First-principles data

Y3NbFe8 (R3m) / r2SCAN meta-GGA / average Bader charge of Y: 1.43 e / average Bader charge of Nb: 0.60 e / average Bader charge of Fe: -0.61 e
AgZn2AlSe4 (I-42m) / r2SCAN meta-GGA / average Bader charge of Ag: 0.32 e / average Bader charge of Zn: 0.85 e / average Bader charge of Al: 2.23 e / average Bader charge of Se: -1.06 e
SrAgZnGe2 (I-4m2) / r2SCAN meta-GGA / average Bader charge of Sr: 1.40 e / average Bader charge of Ag: -0.31 e / average Bader charge of Zn: 0.19 e / average Bader charge of Ge: -0.64 e
LaNiRhB2C (I-4m2) / r2SCAN meta-GGA / average Bader charge of La: 1.70 e / average Bader charge of Ni: -0.05 e / average Bader charge of Rh: -0.52 e / average Bader charge of B: 0.62 e / average Bader charge of C: -2.37 e